With LDA, we obtain for hexagonal thorium magnesium boride (ThMg$_{35}$B$_{72}$) in P6/mmm a volume of 9.3 Å³ per atom.
With r²SCAN+rVV10, we obtain for monoclinic Hg$_7$LiMg$_7$S$_8$Se$_8$Tc in Pm a formation energy of -0.82 eV per atom.
Calculations on orthorhombic barium palladium sulfide (BaPdS$_2$) in Cmcm with r²SCAN+rVV10 yield a magnetic moment of 0.00 μB per atom.
With HSE06, we obtain for monoclinic ordered AgGa$_{0.5}$Al$_{0.5}$O$_2$ in Pc a calculated least direct gap of 2.31 eV, a calculated band gap with spin-orbit coupling of 2.11 eV, a density of 5.87 g/cm³ and an energy above competing phases of 46 meV/atom.
With r2SCAN, we obtain for the (100) face of tetragonal dihafnium nitride (Hf$_2$N) in I4$_1$/amd a surface energy of 1.93 J/m².
Calculations on the (101) face of tetragonal Ta$_4$Co$_6$Rh$_5$Ir intermetallic in I$\bar{4}$m2 with r2SCAN yield a surface energy of 2.66 J/m².
With r2SCAN, we obtain for the (100) face of triclinic gallium oxide (Ga$_{12}$O$_{17}$) in P$\bar{1}$ an adsorption energy of NH3 on a metal or metalloid ion of -1.25 eV.
Calculations on rhombohedral silver rhodium sulfide (AgRhS$_2$) in R$\bar{3}$m with HSE06 yield a magnetic moment of 0.00 μB per atom.
Calculations on the (10$\bar{1}$0) face of hexagonal radium niobium oxide (RaNbO$_3$) in P6$_3$/mmc with r²SCAN+rVV10 yield an ionization energy of 1.45 eV.
With HSE06, we obtain for triclinic zirconium titanium oxide (ZrTi$_2$O$_6$) in P1 a magnetic moment of 0.00 μB per atom.
Calculations on tetragonal AlGaS$_2$Se$_2$Yb in P4 with r2SCAN yield a density of 5.02 g/cm³, an energy above competing phases of 70 meV/atom and a cohesive energy of 4.08 eV/atom.
Calculations on orthorhombic magnesium tin nitride with r²SCAN+rVV10 yield a bulk modulus of 135 GPa.
With r2SCAN, we obtain for LuYAl2O6 in Pmn21 a volume of 10.1 Å³ per atom.
With r2SCAN, we obtain for ZnB6N6 in P31m a density of 1.78 g/cm³, an energy above competing phases of 92 meV/atom and a cohesive energy of 6.36 eV/atom.
Calculations on the (001) face of orthorhombic cesium lithium copper telluride (Cs$_8$Li$_5$Cu$_3$Te$_8$) in P222 with r²SCAN+rVV10 yield a semilocal electron affinity of 0.25 eV and a semilocal ionisation energy of 1.73 eV.
Calculations on orthorhombic cobalt ruthenium aluminum silicide (CoRuAlSi) in Pmmm with r2SCAN yield a density of 7.51 g/cm³, an energy above competing phases of 29 meV/atom, a cohesive energy of 5.43 eV/atom and a states at Fermi level of 0.20 per eV per atom.
Calculations on the (201) monoclinic CoNi$_4$Sc$_2$Sn$_5$Zr$_3$ surface in C2 with r2SCAN yield a surface energy of 1.63 J/m².
With HSE06, we obtain for orthorhombic rubidium magnesium oxide (Rb$_2$MgO$_2$) in Ibam a calculated least direct gap of 4.30 eV, a calculated band gap with spin-orbit coupling of 3.91 eV, a density of 3.94 g/cm³ and an energy above competing phases of -8 meV/atom.
Calculations on monoclinic mercury cadmium selenide (HgCd$_2$Se$_3$) in Cc with r²SCAN+rVV10 yield a volume of 28.6 Å³ per atom.
With r2SCAN, we obtain for the (101) face of orthorhombic bismuth indium tantalum oxide (Bi$_2$InTaO$_7$) in Imma (remark: perhaps lowered by a distortion) a surface energy of 0.75 J/m².
With r2SCAN, we obtain for orthorhombic Nd$_8$O$_{32}$SiV$_7$ in I222 (remark: 4f moments left out; the magnetic order is undecided) a magnetic moment of 0.02 μB per atom.
Calculations on tetragonal yttrium cobalt carbide (YCoC$_2$) in P4$_1$ with r2SCAN (remark: the magnetic order is undecided) yield a magnetic moment of 0.00 μB per atom.
With HSE06, we obtain for monoclinic cesium lead zinc oxide (Cs$_2$PbZnO$_4$) in Pc a calculated least direct gap of 2.52 eV.
Calculations on the (01$\bar{1}$1) face of trigonal magnesium aluminum germanide (MgAl$_2$Ge$_2$) in P$\bar{3}$m1 with r2SCAN yield a surface energy of 0.64 J/m².